{"compound": "tetragonal Ni₄Cu₄Ru", "space_group": "I4/mmm", "method": "r2SCAN", "elastic stiffness c13 [GPa]": 164.5, "elastic stiffness c33 [GPa]": 254.1, "elastic stiffness c44 [GPa]": 110.8, "largest atomic spin magnetic moment [μ_B]": 1.616, "enthalpy of mixing ΔH_mix from the I4/mmm end members RuNi₈ and RuCu₈ [meV/atom]": 49.10, "Poisson's ratio (Hill)": 0.333}
{"compound": "tetragonal Ru₂SrGe₂", "space_group": "I4/mmm", "system": "substitutional Al impurity at the Ge site, 1 out of 10", "method": "vdW-DF3-opt2", "energy of substitution [eV]": 0.61}
{"compound": "triclinic Cd₃Zn₅Hg₂S₂Te₈", "space_group": "P1", "method": "r2SCAN", "directionally averaged hole effective mass (harmonic mean) [m0]": 0.211, "enthalpy of mixing ΔH_mix from the I4̄ end members HgZn₄STe₄ and HgCd₄STe₄ [meV/atom]": 3.305}
{"compound": "trigonal Al₂Co₈MoNb", "space_group": "P3m1", "system": "neutral Al vacancy (next to 3 Al, 12 Co and 1 Nb), 36-atom supercell", "method": "r2SCAN", "average outward relaxation of the first-neighbor shell around the defect [Å]": -0.020, "maximum host-atom displacement Δr_max [Å]": 0.171}
{"compound": "hexagonal SnRh", "space_group": "P6₃/mmc", "system": "(101̄0) face, film thickness 10.1 Å", "method": "PBEsol", "γ_surf [J m-2]": 1.29}
{"compound": "tetragonal Ti₂Ba₃O₆", "space_group": "I4/mmm", "method": "optPBE-vdW", "remark": "doubtful: it includes the strain energy of another functional's geometry", "formation energy [eV atom⁻¹]": -3.10}
{"compound": "BaPd5", "space_group": "P6/mmm", "system": "La substituting for Ba, 1 in 6", "method": "PBEsol", "energy of substitution [eV]": -1.40}
{"compound": "Sn₂AuCo₃", "system": "(10-10) film, approximately 11 Å thick, indexed in the ordered unit cell, with Bi on the outermost Sn sites", "method": "HSE06", "remark": "doubtful", "WF [eV]": 4.01}